First-principles data

Crystal, Space group, System, Method, Remark, Result, experimental value
tetragonal PdPb₂ intermetallic, "I4/mcm, no. 140", P = 2 GPa, DFT-PBEsol, -, lattice constant a 6.825 Å; unit-cell edge length c 5.768 Å; density 12.88 g cm⁻³; average nearest-neighbor distance 2.919 Å; shortest bond length from Pd to its first coordination sphere 2.884 Å; distance from Pd to its farthest first-shell neighbor 2.936 Å, "PdPb2 (CuAl2 type, I4/mcm) at ambient pressure: a = 6.849, c = 5.833 Å (X-ray diffraction)"
WSeTe, -, 2D sheet, DFT-HSE06, doubtful, IP 5.7 eV, -
Mg2Pb, Fm-3m, -, PET-OMat-S (machine-learned potential), without LO-TO splitting, highest phonon wavenumber at q = 0 (without LO–TO splitting) 194 cm^-1, -
tetragonal BaTiO₃, "P4mm, no. 99", (001) plane strained biaxially by -1%, DFT-PBEsol, -, ΔE vs. the undeformed cell 2.443 meV atom⁻¹; mean biaxial stress (tension positive) -2.965 GPa, -
eta-AuSn₄, "Ccce, no. 68", (010) plane strained biaxially by -0.75%, DFT-r2SCAN, -, distance from Sn to its farthest first-shell neighbor 3.063 Å; out-of-plane strain normal to (010) 0.761 %, -
half-Heusler LuNiBi, "F4̄3m, no. 216", (001) plane strained biaxially by -1%, DFT-PBEsol, -, ΔE vs. the undeformed cell 3.187 meV atom⁻¹; mean biaxial stress (tension positive) -2.225 GPa, -
tetragonal TiCoAgAl intermetallic, "P4mm, no. 99", (001) plane strained biaxially by -1.2%, EAM (force field), doubtful: it relaxed to a cell whose proportions differ from the given one's by over 8%, wavenumber of the lowest-lying optical phonon at the Brillouin zone centre (negative if imaginary) 88.33 cm^-1, -
trigonal PtSeTe, "P3m1, no. 156", P = 0.5 GPa, PBE+D3(BJ), -, lattice constant a 3.919 Å; unit-cell edge length c 4.878 Å; density 10.28 g cm⁻³; average nearest-neighbor distance 2.607 Å; shortest bond length from Se to its first coordination sphere 2.584 Å; distance from Se to its farthest first-shell neighbor 2.584 Å, -
Ca2SO, P4/mmm, -, SevenNet-0 (machine-learned potential), -, wavenumber of the lowest-lying optical phonon at the Brillouin zone centre (negative if imaginary) -115.2 cm^-1, -
tetragonal ordered Hf₀.₅Zr₀.₅S₂, "P4̄m2, no. 115", -, WC, -, effective mass of electrons 0.50 m_e, -
LuZn3PAs2, P-6m2, -1% uniaxial strain along [0001], DFT (LDA), doubtful, directional harmonic mean hole mass ⟨1/mh*⟩⁻¹ 0.247 m_e, -
orthorhombic Na₂CrO₃ (sodium chromium oxide), "Fddd, no. 70", -, PBE+U, -, maximum site-projected spin moment 2.190 μB, -
hexagonal AlBNAs, "P6̄m2, no. 187", [112̄0] axis strained uniaxially by -2%, PBE+D3(BJ), -, ΔE vs. the undeformed cell 7.018 meV atom⁻¹; uniaxial stress (tension positive) -7.394 GPa, -
Ta2WFeB3, Cmcm, -, DFT-PBE, -, maximum site-projected spin moment 0.000 μB, -
orthorhombic HfIn intermetallic, "Pnma, no. 62", -, PET-MAD-S 1.6 (machine-learned potential), -, atomic volume 22 Å³ per atom, -
cubic In₄Sb₃N, "P4̄3m, no. 215", -, DFT-PBE, -, density 5.754 g cm⁻³; average nearest-neighbor distance 2.503 Å; lattice constant a 6.232 Å; average of the 4 shortest interatomic distances from the N site 2.289 Å, -
orthorhombic ZrTa₂WC₄ (zirconium tantalum tungsten carbide), "Cmmm, no. 65", (010) plane strained biaxially by +1%, DFT-r2SCAN, -, density of states within about 0.2 eV of the Fermi energy 0.292 states/eV per atom, -
VSnS4, P3m1, -2.25% biaxial strain in the (0001) plane, DFT-r2SCAN, -, net magnetization 0.2 μB/atom, -
monoclinic CdZn₅O₆ (cadmium zinc oxide), "Cm, no. 8", -, DFT (LDA), -, computed energy gap 0.3 eV, -
cubic Ca₃Ga intermetallic, "Fm3̄m, no. 225", P = 6 GPa, DFT-r2SCAN, -, density of states within about 0.2 eV of the Fermi energy 0.715 states/eV per atom; Fermi velocity averaged over the Fermi surface 3.493 10⁵ m/s, -
Nb3Pt3SnGeSi2, Pm, on the lattice of Nb3Co3SnGeSi2, DFT-r2SCAN, -, density of states within about 0.2 eV of the Fermi energy 0.364 states/eV per atom, -
cubic Ba₂FeNbO₆ (barium iron niobium oxide), "Fm3̄m, no. 225", -, SCAN, -, net magnetization 0.5 μB/atom, -
wurtzite MgS, -, (0001) plane strained biaxially by +1.6%, DFT-PBEsol, -, computed energy gap 3.1 eV, -
V6PtSi, Pm-3, -2.25% biaxial strain in the (001) plane, PET-OMat-S (machine-learned potential), -, ΔE vs. the undeformed cell 17.97 meV atom⁻¹; mean biaxial stress (tension positive) -9.781 GPa, -